formula; symmetry; system; functional; remark; result
aluminum nitride; -; Sc_Al–Sc_Al, ground-state configuration in each charge state; hybrid DFT (HSE06); not checked against measurements; "lowest principal elastic dipole moment at charge 0 (positive sign: defect expands the lattice) 12.1 eV; P_2 (q = 0), elastic dipole tensor eigenvalue with P_1 ≤ P_2 ≤ P_3 (positive for expansion) 21.8 eV; largest eigenvalue of the defect force-dipole tensor at charge 0 (positive when the defect expands the lattice) 22.2 eV"
MoF6(ads) on bare monoclinic-phase HfO2(001); -; not dissociated, surface concentration 0.95E14 cm-2; HSE06-D3//r²SCAN+rVV10; "not checked against measurements; partly dissociated, with a bond stretched by over 18%; the surface is metastable, as it has a lower form; at best metastable, as a reacted form is lower in r2SCAN+rVV10; a bond of the surface opens"; adsorbate binding energy E_b (more negative = stronger binding) -2.93 eV
rhenium; P6_3/mmc, no. 194; Cd_Re; PBEsol on r²SCAN geometries; not checked against measurements; E_sol(Cd) vs. bulk Cd 1.99 eV
ordered Ga0.5Al0.5Sb; P-4m2, no. 115; Zn_Ga, ordered alloy; hybrid DFT (HSE06); not checked against measurements; "highest stable charge state 0.00 e; lowest thermodynamically stable charge state -1 e"
bare InP(110); -; "surface In atom (bonded to 3 P, and to Cl of the adsorbate; 0.3 Å below the adsorbate-free surface's top heavy atom) beside reacted Si2Cl6 (split into Cl5Si2 (on P) and Cl (on In)), coverage 0.68 per nm²"; PBEsol ΔSCF on r²SCAN+rVV10 geometries; "its lab check passed, but had no case like this; other products may be lower"; In 3d5/2 BE shift from the substrate signal 0.06 eV
gaseous GeMe3(OH); -; name: hydroxytrimethylgermane; G0W0@ωB97X-D3(BJ)//ωB97X-D3(BJ); -; "ionisation energy of occupied level 1, counted from the highest, degenerate levels grouped 10.3 eV; ionisation energy of occupied level 2, counted from the highest, degenerate levels grouped 10.7 eV; ionisation energy of occupied level 3, counted from the highest, degenerate levels grouped 11.9 eV; ionisation energy of occupied level 4, counted from the highest, degenerate levels grouped 12.0 eV; ionisation energy of occupied level 5, counted from the highest, degenerate levels grouped 14.0 eV; ionisation energy of occupied level 6, counted from the highest, degenerate levels grouped 14.3 eV"
β-Si3N4(0001) with 6.0 F and 6.0 NH per nm²; -; "etch step (*N)2SiF2 + CHF3(g) → (*N)SiF3 + *N(CHF2) (CHF3 breaking the Si-N back bond; once the site has reacted with 1 HF; the site also has a dative bond to *NH2), 1.50 nm² cell"; transition-state theory on HSE06-D3(BJ)//r²SCAN+rVV10; r2SCAN+rVV10 missed its lab check on barriers; "log10(r/s⁻¹) for barrier crossing per vacant site from the gas at 1 Torr and 25 °C -47.6; log10(r/s⁻¹) for barrier crossing per vacant site from the gas at 1 Torr and 250 °C -26.7; log10(r/s⁻¹) for barrier crossing per vacant site from the gas at 1 Torr and 600 °C -15.4; log10 of the forward rate constant (s⁻¹) at 25 °C, starting from the adsorbed reactant -39.9; log10 of the forward rate constant (s⁻¹) at 250 °C, starting from the adsorbed reactant -17.9"
OH-terminated bixbyite In2O3(111) with a bridging OH density of 3.4 nm⁻²; -; "C atom (in C2H3O2; bonded to 2 O and C) of reacted acetic acid (split into C2H3O2 (on In) and H (on O)), surface coverage 0.56 nm⁻²"; HSE06 ΔSCF on r²SCAN+rVV10 geometries; "other products may be lower; less sure, as electrons probably drifted into a level that the hole pulls down"; C 1s binding energy (referenced to the vacuum level of the adsorbate-free surface, calibrated to one measured line) 293.35 eV